Simulation summary

DFT (r2SCAN) predicts that Al on Y's site next to Zr on Y's site in cubic Y2O3 (Ia-3) (charge -1, on the Y site with 6 O at 2.25 to 2.33 Å) has a Bader charge on a single O atom at 4.3 Å from the defect centre of -1.44 e, a 2-atom average of the Y net atomic charge (Bader) at 4.5 Å from the defect center of 2.20 e, a Bader charge on a single Y atom at 4.7 Å from the defect centre of 2.19 e, a Bader charge on a single O atom at 4.7 Å from the defect centre of -1.46 e and a Bader charge on a single O atom at 6.4 Å from the defect centre of -1.46 e. HSE06 ΔSCF on r2SCAN+rVV10 geometries predicts that a surface In atom (bonded to 4 O, and to Cl of the adsorbate; 0.9 Å below the adsorbate-free surface's top heavy atom) beside reacted TaCl5 (split into Cl4Ta (on In and O) and Cl (on In)) on bare (111) surface of cubic bixbyite In2O3 (coverage 0.56 per nm²) (remark: its lab check passed, but had no case like this; other products may be lower) has an In 3d5/2 binding energy shift relative to the substrate peak of 0.48 eV. r2SCAN+rVV10 predicts that the band of the Hf-N stretch of N bonded to two C and Hf (mixed with the rock of CH3 bonded to C; one mode per cell) at the reacting site before the step O-Hf(NEtMe)(OH)2* + H2O → O-Hf(OH)3* + HNEtMe (earlier: Hf(NEtMe)4 binds at O-H and loses NEtMe as HNEtMe, then H2O replaces the grafted group's NEtMe with OH, releasing HNEtMe (twice)) on alpha-cristobalite SiO2 (101) surface carrying 4.9 × 10¹⁴ single silanols/cm² (1.6 nm² cell) (remark: less sure, as it couples to atoms that were held) has a proportion of the band due to the named motion of 31 %. r2SCAN+rVV10 on rescaled rev-vdW-DF2 geometries gives Zr substituting for one Mo atom 4.0 Å beneath the stepped Mo(321) surface (remark: the same calculation in rev-vdW-DF2 missed its lab check on pure metals) a substitution energy E_sub (Zr on the Mo site, elemental solid reference states) of -0.16 eV. harmonic transition-state theory on r2SCAN+rVV10//rev-vdW-DF2 gives the decomposition of adsorbed SiIN(C(CH3)(NCH(CH3)2))(CH(CH3)2) to adsorbed SiN(C(CH3)(NCH(CH3)2))(CH(CH3)2) and an adsorbed iodine atom on the Co/Si-terminated (110) surface of CoSi2 (remark: the same calculation in rev-vdW-DF2 missed its lab check on barriers; the barrier may be too low, as DFT didn't follow the whole path) a lg(k_fwd/s⁻¹) at 200 °C of 9.9, a lg(k_fwd/s⁻¹) at 300 °C of 10.4, a lg(k_fwd/s⁻¹) at 400 °C of 10.8 and a 300 °C reverse rate constant per site at unit coverages, log10(k/s⁻¹) of 0.3. DD-PBE0 on HSE06 geometries gives Mn on Ga's site next to interstitial N in wurtzite GaN (P63mc) (charge 0, spin 5/2, about C1 symmetry, nucleus: Ga with 4 N at 1.93 to 1.96 Å, 3.1 Å from the atom with the most spin) (remark: a state with opposed spins is lower; not HSE06's ground state; the isotropic part lacks core polarization) an isotropic hf interaction constant a of ⁶⁹Ga of 10.4 MHz and a ⁶⁹Ga anisotropic hyperfine parameter b (A∥ = a + 2b) of 0.81 MHz. r2SCAN+rVV10 predicts that a gain peak (mostly the O-H stretch of hydrogen-bonded OH bonded to two Hf; the lower in wavenumber of 2 such) in the infrared difference spectrum (after less before, reacting groups only, field normal to the surface, 20 cm-1 line width) of the step O-H* + (O)2HfCl2* → (O)3HfCl* + HCl (earlier: HfCl4 binds at O-H and loses Cl as HCl, then the grafted group loses Cl as HCl to another O-H; one surface proton had also moved) on OH-terminated monoclinic HfO2(001) (7.6 bridging OH nm⁻²) (1.1 nm² cell) (remark: such values missed their lab check in r2SCAN+rVV10; the product may have lower forms) has a harmonic wavenumber of 2902 cm⁻¹. r2SCAN+rVV10 gives a surface Zn atom (bonded to 3 O, and to O of the adsorbate; 0.8 Å below the adsorbate-free surface's top heavy atom) beside the adsorbed product of the step O-Sn(OMe)3* + H2O → O-Sn(OH)(OMe)2* + MeOH (earlier: Sn(OMe)4 monomer binds at O-H and loses OMe as MeOH) on amorphous InGaZnO4 surface with OH at an areal density of 6.9 nm⁻² (coverage 0.86 per nm²) (remark: one small patch, and a learned potential made the glass; the surface is metastable, as it has a lower form; the product may have lower forms) a smallest bonded Zn–O distance of 1.85 angstrom, a maximum bond distance r_max(Zn–O) of 2.06 angstrom and a bond length between surface Zn and adsorbate O of 2.12 angstrom. r2SCAN molecular dynamics gives the recoil ejection of Ti from the surface of initially bare TiN(100), then modified (N replaced by O: 1.4 per nm²) (kick along the outward normal to the Ti atom, which has 4 Ti-N and 1 Ti-O bonds to the surface and lies 0.20 Å below the highest atom, 0.71 nm² cell at 0 K, one trajectory after a recoil of 8.854 eV) a height of the Ti atom above its initial position at 9.01 fs of 0.53 angstrom, a height of the Ti atom above its initial position at 18.96 fs of 1.06 angstrom, a height of the Ti atom above its initial position at 28.37 fs of 1.50 angstrom, a height of the Ti atom above its initial position at 42.15 fs of 2.03 angstrom, a height of the Ti atom above its initial position at 58.84 fs of 2.52 angstrom and a height of the Ti atom above its initial position at 81.29 fs of 3.04 angstrom. r2SCAN+rVV10 gives a gain peak (mostly the Ge-H stretch of GeH bonded to three Ge) in the infrared difference spectrum (after less before, reacting groups only, field normal to the surface, 20 cm-1 line width) of the step AsH3(g) → AsH2* + H* (at the two atoms of one dimer (bare Ge and bare Ge)) on bare germanium (001) surface with a 2×1 reconstruction (2.6 nm² cell) (remark: the product may have lower forms) a harmonic wavenumber of 2053 cm⁻¹. PBEsol ΔSCF on r2SCAN geometries predicts that Al on Si's site next to Ti on Si's site in β-Si3N4 (P63/m) (charge -1, atom: N with 1 Si at 1.69 Å, 1 Al at 1.83 Å and 1 Ti at 1.83 Å, 1.8 Å from the defect) (remark: such values missed their lab check) has a nitrogen 1s core-electron binding energy minus its value at the same site in the defect-free lattice of -1.59 eV and a N 1s BE shift referenced to the mean over N sites in the pristine host of -1.50 eV. DFT (r2SCAN) predicts that a Zn atom (bonded to 4 O at 1.93 to 2.04 Å) in amorphous GaZnO_x (Ga/Zn = 1/2) (defect-free, quenched sample 5) (remark: such values missed their lab check; a learned potential made the glass; the sign means little, as η is near 1) has a ⁶⁷Zn NQCC (C_Q) of 14.3 MHz and a ηQ of 0.90. r2SCAN-D4/SMD//B3LYP-D4 gives the aqueous oxidation of the Si-P bond of SiH2(OH)-PH2 (a cluster model of phosphorus-doped silicon) by H2SO5 (3 further explicit waters, etchant at 1 mol/L, its parts already together, multistep oxidation) (remark: this method missed its lab check; in ωB97M-V/SMD it lies below a neighboring minimum, so is no barrier from that side) a free energy at 25 °C of the second activated complex (2 hydrogen transfers) relative to the sum of the individual reactant free energies of -326.3 kJ/mol and a Gibbs free energy of the fourth transition state (Si-P bond cleavage) relative to the separated reactants at 25 °C of -329.3 kJ/mol. hybrid DFT (HSE06) predicts that an Ag_{Zr} center in monoclinic ZrO2 (P21/c) (net spin 1 μB at charge 0 and 0 μB at charge -1) (remark: one charge is never the lowest (negative U); the same atoms are lower as another defect; the host also self-traps holes; from an extrapolated curve; such barriers missed their lab check, and real ones can be far lower) has a classical hole capture barrier at charge -1 from the configuration coordinate diagram of 0.01 eV and a ΔEb for h⁺ capture (Marcus), initial charge state -1 of 0.02 eV. LAK on r2SCAN geometries predicts that an O atom (bonded to 2 In and 2 Zn; 3.34 Å from the defect) at an O vacancy (charge +2; the missing O was bonded to 1 In and 3 Zn; nearest metals Zn at 2.1 Å, Zn at 2.1 Å, In at 2.5 Å, Zn at 2.8 Å and In at 3.3 Å) in amorphous In-Zn oxide (In:Zn = 1:3) (remark: such values missed their lab check; a learned potential made the glass) has a ¹⁷O QCC (C_Q) of 3.60 MHz. r2SCAN on HSE06 geometries predicts that an As_{Ga} center in monoclinic Ga2O3 (charge +1, spin 1/2, on the Ga site with 4 O at a mean 1.84 Å, about Cs symmetry, nucleus: O with 1 As at 1.80 Å and 2 Ga at 1.96 Å, 1.8 Å from the atom with the most spin) (remark: this charge is never the stable one; in a test radical the isotropic part was over 25% off the all-electron value) has an a_iso(¹⁷O) of -164 MHz and a ¹⁷O dipolar hyperfine coupling T (A∥ = a_iso + 2T) of -32.6 MHz.